Computed values

## clean Mo(110), band of the symmetric stretch of H bonded to B and Mo (mixed with the antisymmetric stretch of H bonded to B and Mo; the 2nd highest in wavenumber of 3 such; one mode per cell) at the reacting site after the step BH3 → BH2* + H*, 1.1 nm² per periodic cell
rev-vdW-DF2 results
remark: such values missed their lab check in r2SCAN+rVV10; the product may have lower forms
wave number (harmonic): 2154 1/cm

## the reaction CH3OH* → CH3O* + H* on Ir(111) precovered with 1.9 hfac per nm², 1.61 nm² cell, hfac: hexafluoroacetylacetonate
harmonic transition-state theory on optB88-vdW//rev-vdW-DF2 results
remark: the same calculation in rev-vdW-DF2 missed its lab check on clean surfaces' barriers; the barrier may be too high, as the path starts above the reactants' lowest state
log₁₀ of the forward rate constant k_f (s⁻¹) at 200 °C: 3.0
log₁₀ of the forward rate constant k_f (s⁻¹) at 300 °C: 4.7
log₁₀ of the forward rate constant k_f (s⁻¹) at 400 °C: 5.9
log10 of the reverse rate constant in s⁻¹ at 300 °C, per site at unit coverages: 7.1

## zirconium orthosilicate (ZrSiO4) in I4_1/amd, no. 141, H at an interstitial site, charge +1, C1 symmetry, local vibrational mode: the 2nd highest of 4, a bend or wag of H across its bond to O
DFT-r2SCAN results
wave number within the harmonic approximation: 1243 1/cm
harmonic vibrational frequency with ¹⁸O substituted for ¹⁶O at an O site 1.00 Å from the defect H atom: 1240 1/cm

## monoclinic hafnium dioxide in P2_1/c, no. 14, C-for-O substitution neighboring a La-for-Hf substitution, O sublattice position coordinated by 4 Hf atoms, mean separation 2.20 Å, total spin magnetization 1 μB (charge state -2), 0 μB (charge state -3), metastable state of the -3 defect
DD-r2SCAN results
remark: the pair isn't bound at some charges; the host also self-traps holes; such values missed their lab check
photon energy of vertical emission on hole capture at charge -3, if radiative: 3.52 eV
E_abs for hole photoemission to the valence band from q = -2 (vertical): 5.47 eV

## Ru(0001), with a quarter layer of O in hcp hollows (2×2), band of the O-C stretch of CH3 bonded to O (one mode per cell) at the reacting site after the step MeOH → OMe* + H* (MeOH dissociates at a bond to H), 1.0 nm² cell
r2SCAN+rVV10 results
remark: the product may have lower forms
⟨d⟩ of the stretching bonds: 1.429 Å
Cartesian force constant of the bonded pair projected onto the bond axis: 17.5 eV/Å²

## alpha-Al2O3 in R-3c, Tc on Al's site, charge +2, spin 1, about C1 symmetry, nucleus: Al with 6 O at 1.81 to 2.04 Å, 2.89 Å from the atom with the most spin
r2SCAN on HSE06 geometries results
quadrupole coupling constant C_Q(²⁷Al): -3.22 MHz
Voronoi spin population of the atom: 0.004 electrons

## reaction Pt(CH3)3(Cp)* → Pt(CH2)(CH3)2(Cp)* + H* on Si-terminated PtSi(011) (axes b < a < c) precovered with 2.5 H per nm², slab cell with a surface area of 1.58 nm²
rev-vdW-DF2 results
remark: this method missed its lab check on clean surfaces' barriers; any barrier to entering the layer is left out
TS energy vs. gas-phase reactant: 0.16 eV

## adsorbed molybdenum cluster of 2 atoms on clean monoclinic WO3(001), adsorption only, no surface reaction
rev-vdW-DF2 results
remark: the same calculation in r2SCAN+rVV10 missed its lab check; may include a change of the surface itself; an atom lies within the surface
energy difference between heaped or upright and flat-lying structures (former minus latter): 0.72 eV

## 2H-molybdenum ditelluride in P6_3/mmc, no. 194, Au-for-Mo substitution
r2SCAN+rVV10 with HSE06 band edges results
remark: a further charge may be stable
highest stable charge q: 1 e
lowest stable charge state q: -1 e

## reaction AlH2(Me-amd)* → AlH2* + Me-amd* on Al/Cu-terminated θ-CuAl2(101), Me-amd: N,N'-dimethylacetamidinate
r2SCAN+rVV10//rev-vdW-DF2 results
remark: this method puts whole depositions too far uphill
ΔE_rxn (species adsorbed separately): 0.39 eV

## gas-phase ligand exchange Ta((CH3)3CN)(N(CH3)2)3 + Al(CH3)3 → Ta((CH3)3CN)(N(CH3)2)2(CH3) + Al(N(CH3)2)(CH3)2
PW6B95-D3(BJ)//ωB97X-D3(BJ) results
remark: not checked against measurements
enthalpy of reaction at 298 K: 1.4 kJ mol⁻¹

## α-quartz SiO2(0001) with 9.7 F per nm², etch step (*O)SiF3 + Cl(g) → *O• + SiClF3(g) (Cl• breaking the last Si-O back bond, from the Si side; once the site has reacted with 1 HF), 1.44 nm² cell
HSE06-D3(BJ)//r2SCAN+rVV10 results
remark: not checked against measurements; without the halogen atom's spin-orbit coupling
reactant adsorption energy before reaction (negative means binding): -0.16 eV
net reaction energy including product desorption, relative to the separated reactants: 1.38 eV
final-state energy before desorption, relative to the separated reactants: 0.96 eV

## non-crystalline In-Zn oxide of metal composition In:Zn = 2:1, Zn atom (bonded to 4 O at 1.90 to 2.02 Å) (the lower in coupling of 2 such), sample 8, generated by quenching, no defect introduced
HSE06 on r2SCAN geometries results
remark: such values missed their lab check; a learned potential made the glass; the sign means little, as η is near 1
⁶⁷Zn quadrupole coupling constant (C_Q): -20.7 MHz

## non-crystalline InGaZnO4 bearing 6.9 surface OH groups per nm², reaction O-SnCl3* + H2O → O-SnCl2(OH)* + HCl (co-reactant's ligand exchange; following O-H* + SnCl4 → O-SnCl3* + HCl; the grafted Sn is bonded to one O and one OH of the surface), A_cell = 1.16 nm²
HSE06-D3(BJ)//r2SCAN+rVV10 results
remark: not checked against measurements; includes a rearrangement of the surface; one patch of a glass that a learned potential made; other bonds change too
E_ads before reaction (negative = bound): -1.00 eV

## extra In atom at an interstitial site near the amorphous Al2O3/amorphous InGaZn4O7 interface, 4.5 Å into the amorphous Al2O3 from interface 2, bonded to 6 O at charge +3, bonded to 1 Al + 1 O at charge +1
HISS results
remark: one site in one model; shallow levels aren't counted
thermodynamically stable charge state for all Fermi levels in the gap of amorphous InGaZn4O7: 3 e

## a-In–Ga–Zn–O with cation ratio In:Ga:Zn = 4:1:1, O atom (bonded to 2 In, 1 Ga and 1 Zn; to 2 In and 1 Zn without the defect; 2.61 Å from the defect) at interstitial H (charge -1; as H on metal; nearest metals Zn at 1.7 Å, In at 1.8 Å, Ga at 2.8 Å, In at 3.3 Å and In at 3.4 Å)
LAK on r2SCAN geometries results
remark: such values missed their lab check; a learned potential made the glass; usually not the lowest form at this charge
C_Q(¹⁷O): 1.06 MHz